{"compound": "WC-type MoP", "system": "+1.2% biaxial strain in the (0001) plane", "method": "SevenNet-l3i5 (machine-learned potential)", "lowest optical phonon frequency at Γ (imaginary shown as negative) [cm⁻¹]": 323.2}
{"compound": "Ta3Si", "space_group": "Pm-3n", "system": "on the lattice of V3Si", "method": "PET-OMat-S (machine-learned potential)", "lowest optical phonon frequency at Γ (imaginary shown as negative) [cm⁻¹]": 133.7}
{"compound": "Na2PdC2", "space_group": "P-3m1", "system": "-2% biaxial strain in the (0001) plane", "method": "PBEsol", "lowest optical phonon frequency at Γ (imaginary shown as negative) [cm⁻¹]": 91.47}
{"compound": "NaCl-type InSb", "system": "+0.5% biaxial strain in the (001) plane", "method": "LDA", "lowest optical phonon frequency at Γ (imaginary shown as negative) [cm⁻¹]": 102.9}